{"formula": "Hf3SSe2Te3", "sg": "No. 156", "case": "biaxially strained by +1.6% in the (0001) plane", "xc": "r2SCAN+rVV10", "strain component in the direction normal to (0001) [%]": -0.906}
{"formula": "Zr4S2Se5Te", "sg": "No. 156", "case": "biaxially strained by -0.5% in the (0001) plane", "xc": "r2SCAN+D3(BJ)", "strain component in the direction normal to (0001) [%]": 0.241}
{"formula": "In2GaAlP4", "sg": "No. 160", "case": "biaxially strained by -0.8% in the (0001) plane", "xc": "DFT (r2SCAN)", "strain component in the direction normal to (0001) [%]": 0.430}
{"formula": "trigonal K2GeF6", "case": "biaxially strained by +1.2% in the (0001) plane", "xc": "DFT (PBEsol)", "strain component in the direction normal to (0001) [%]": -0.697}
{"formula": "TaTi2Se4Te2", "sg": "No. 156", "case": "biaxially strained by +1% in the (0001) plane", "xc": "r2SCAN+D3(BJ)", "strain component in the direction normal to (0001) [%]": -0.623}
{"formula": "Li2HCl", "sg": "No. 166", "case": "biaxially strained by +1% in the (0001) plane", "xc": "DFT (PBEsol)", "strain component in the direction normal to (0001) [%]": -0.396}